Computed values

InRuLa<sub>2</sub> (Cmcm, no. 63) by r²SCAN => number of electrons in occupied 5s states per In atom 1.3, occupied In 5s band centre relative to E<sub>F</sub> -5.36 eV, number of electrons in occupied 5p states per In atom 1.9, occupied In 5p band centre relative to E<sub>F</sub> -1.65 eV
RuCoMg<sub>2</sub>As<sub>2</sub> (Ibam, no. 72) by r²SCAN => number of electrons in occupied 3d states per Co atom 8.0, occupied Co 3d band centre relative to E<sub>F</sub> -1.89 eV, number of electrons in occupied 4d states per Ru atom 7.6, occupied Ru 4d band centre relative to E<sub>F</sub> -2.67 eV, number of electrons in occupied 4s states per As atom 1.7, occupied As 4s band centre relative to E<sub>F</sub> -12.26 eV
Ga<sub>4</sub>Rh<sub>4</sub>Ba<sub>3</sub> (I-43m, no. 217) by r²SCAN => number of electrons in occupied 5p states per Ba atom 5.9, occupied Ba 5p band centre relative to E<sub>F</sub> -13.61 eV, number of electrons in occupied 4d states per Rh atom 8.5, occupied Rh 4d band centre relative to E<sub>F</sub> -2.21 eV, number of electrons in occupied 4s states per Ga atom 1.4, occupied Ga 4s band centre relative to E<sub>F</sub> -6.29 eV
CrRuF6 (R-3) by r2SCAN+U => number of electrons in occupied 3d states per Cr atom 3.9, Cr 3d-band center vs. VBM (occupied states) -3.61 eV, number of electrons in occupied 4d states per Ru atom 6.0, Ru 4d-band center vs. VBM (occupied states) -2.37 eV, number of electrons in occupied 2p states per F atom 5.6, F 2p-band center vs. VBM (occupied states) -5.60 eV
AlPtScSi (C2/m, no. 12) by r²SCAN => number of electrons in occupied 3d states per Sc atom 1.9, occupied Sc 3d band centre relative to E<sub>F</sub> -2.66 eV, number of electrons in occupied 5d states per Pt atom 9.0, occupied Pt 5d band centre relative to E<sub>F</sub> -4.91 eV, number of electrons in occupied 3p states per Al atom 2.4, occupied Al 3p band centre relative to E<sub>F</sub> -3.99 eV
Sc2TiAl9 (P4/mmm) by r²SCAN => number of electrons in occupied 3d states per Sc atom 2.2, occupied Sc 3d band centre relative to E<sub>F</sub> -2.18 eV, number of electrons in occupied 3d states per Ti atom 3.2, occupied Ti 3d band centre relative to E<sub>F</sub> -2.04 eV, number of electrons in occupied 3p states per Al atom 2.2, occupied Al 3p band centre relative to E<sub>F</sub> -3.86 eV
Ta4Rh5As5 (I-4) by r²SCAN => number of electrons in occupied 5d states per Ta atom 3.8, Ta 5d-band center vs. VBM (occupied states) -2.54 eV, number of electrons in occupied 4d states per Rh atom 8.3, Rh 4d-band center vs. VBM (occupied states) -3.10 eV, number of electrons in occupied 4s states per As atom 1.6, As 4s-band center vs. VBM (occupied states) -11.34 eV
Ga<sub>4</sub>PdRuY<sub>2</sub> (Amm2, no. 38) by r²SCAN => number of electrons in occupied 4s states per Ga atom 1.1, occupied Ga 4s band centre relative to E<sub>F</sub> -6.69 eV, number of electrons in occupied 4p states per Ga atom 2.2, occupied Ga 4p band centre relative to E<sub>F</sub> -2.86 eV
PuCuKSe<sub>3</sub> (Cmcm, no. 63) by r2SCAN+rVV10 => number of electrons in occupied 3p states per K atom 6.0, K 3p-band center vs. VBM (occupied states) -13.73 eV, number of electrons in occupied 3d states per Cu atom 9.7, Cu 3d-band center vs. VBM (occupied states) -2.10 eV, number of electrons in occupied 6d states per Pu atom 2.5, number of electrons in occupied 5f states per Pu atom 5.1
Ag<sub>4</sub>Mg<sub>3</sub>Y<sub>2</sub> (P-3m1, no. 164) by r²SCAN => number of electrons in occupied 4d states per Y atom 2.5, occupied Y 4d band centre relative to E<sub>F</sub> -1.81 eV, number of electrons in occupied 4d states per Ag atom 9.8, occupied Ag 4d band centre relative to E<sub>F</sub> -5.16 eV
ZnIr<sub>2</sub>Nb (I4/mmm, no. 139) by r²SCAN => number of electrons in occupied 4d states per Nb atom 4.2, occupied Nb 4d band centre relative to E<sub>F</sub> -3.54 eV, number of electrons in occupied 5d states per Ir atom 8.1, occupied Ir 5d band centre relative to E<sub>F</sub> -3.20 eV, number of electrons in occupied 3d states per Zn atom 9.9, occupied Zn 3d band centre relative to E<sub>F</sub> -7.51 eV
Mg<sub>2</sub>Ba<sub>2</sub>GeSi (P-6m2, no. 187) by r²SCAN => number of electrons in occupied 3p states per Si atom 4.4, Si 3p-band center vs. VBM (occupied states) -1.44 eV
Ag2SeBr5 (Cmcm) by r2SCAN+rVV10 => number of electrons in occupied 4d states per Ag atom 9.9, occupied Ag 4d band centre relative to E<sub>F</sub> -3.13 eV, number of electrons in occupied 4p states per Se atom 3.5, number of electrons in occupied 4p states per Br atom 5.3, occupied Br 4p band centre relative to E<sub>F</sub> -3.22 eV
Al<sub>2</sub>Pd<sub>2</sub>TiMg (P-3m1, no. 164) by r²SCAN => number of electrons in occupied 3d states per Ti atom 2.9, occupied Ti 3d band centre relative to E<sub>F</sub> -1.63 eV, number of electrons in occupied 4d states per Pd atom 9.3, occupied Pd 4d band centre relative to E<sub>F</sub> -3.81 eV, number of electrons in occupied 3p states per Al atom 2.5, occupied Al 3p band centre relative to E<sub>F</sub> -2.95 eV
Al<sub>3</sub>AuHf<sub>2</sub> (R-3m, no. 166) by r²SCAN => number of electrons in occupied 5d states per Hf atom 3.2, occupied Hf 5d band centre relative to E<sub>F</sub> -1.82 eV, number of electrons in occupied 5d states per Au atom 9.5, occupied Au 5d band centre relative to E<sub>F</sub> -6.06 eV, number of electrons in occupied 3p states per Al atom 2.4, occupied Al 3p band centre relative to E<sub>F</sub> -3.76 eV
PaTeClO<sub>6</sub> (Imma, no. 74) by r²SCAN => number of electrons in occupied 6d states per Pa atom 1.5, Pa 6d-band center vs. VBM (occupied states) -3.54 eV, number of electrons in occupied 5f states per Pa atom 1.5, Pa 5f-band center vs. VBM (occupied states) -2.23 eV, number of electrons in occupied 5s states per Te atom 0.7, Te 5s-band center vs. VBM (occupied states) -9.98 eV